Simulation summary

We ran PBEsol on orthorhombic barium silver indium germanide (BaAgIn<sub>2</sub>Ge) in Imm2 (constrained to the BaMgIn<sub>2</sub>Ge lattice) and found that its average distance from each atom to its closest neighbor is 2.951 Å and its ⟨d<sub>NN</sub>⟩ (Ag site, 4-fold coordination) is 2.857 Å.
When monoclinic lanthanum scandium zirconium phosphide (La<sub>2</sub>ScZrP<sub>4</sub>) in P2/m (constrained to the Y<sub>2</sub>ScZrP<sub>4</sub> lattice) is calculated with r2SCAN, the average distance from each atom to its closest neighbor is 2.685 Å and the ⟨d<sub>NN</sub>⟩ (La site, 6-fold coordination) is 2.861 Å.